{"formula": "BaPd2InAl", "sg": "P4/nmm", "case": "(100) surface, 9.1 Å film", "xc": "r2SCAN+rVV10", "surface energy [J/m2]": 0.98}
{"formula": "Sr2CaNbO6", "sg": "P21/c", "case": "Va_Nb^0 defect, 40-atom cell, from the pure elements", "xc": "SevenNet-0 (machine-learned potential)", "formation energy [eV]": 11.19}
{"formula": "TaPt", "sg": "P4/mmm", "case": "(101) face, 18.4 Å film", "xc": "r2SCAN", "surface energy [J/m2]": 2.41}
{"formula": "HfNb2B4", "sg": "Immm", "xc": "mBEEF", "density of states within about 0.4 eV of the Fermi level [states/eV per atom]": 0.171}
{"formula": "HfZrTaS6", "case": "P_S defect (next to 1 Hf and 2 Zr) in a sheet, 1 in 18", "xc": "r2SCAN-L", "work function [eV]": 5.23}
{"formula": "Ti3TaC3", "sg": "Cmcm", "xc": "HSE06", "formation energy [eV/atom]": -0.90}
{"formula": "YNi3Si3", "sg": "I4/mmm", "case": "Au_Ni defect (5-fold site), 1 in 12", "xc": "PBEsol", "density of states within about 0.4 eV of the Fermi level [states/eV per atom]": 0.376}
{"formula": "Ti4C2SnPb", "sg": "P2/m", "xc": "PBEsol", "formation energy [eV/atom]": -0.71}
{"formula": "Ba5Al6", "sg": "P-6m2", "case": "K_Ba defect (5-fold site), 1 in 15", "xc": "r2SCAN", "lattice constant a [Å]": 6.124, "lattice constant c [Å]": 11.19, "mean distance from the doped site to its 5 nearest neighbours [Å]": 3.830, "change in volume per atom [%]": 0.965}
{"formula": "Pt5AgSi", "sg": "P4/mmm", "xc": "PBEsol", "density of states within about 0.4 eV of the Fermi level [states/eV per atom]": 0.726}
{"formula": "C54 TiSi2", "sg": "Fddd", "xc": "rMS-RPBEl", "density of states within about 0.4 eV of the Fermi level [states/eV per atom]": 0.356}
{"formula": "RhCoAl2", "sg": "Fm-3m", "case": "Ru_Co defect, 1 in 8", "xc": "PBEsol", "remark": "doubtful", "substitution energy [eV]": -0.46}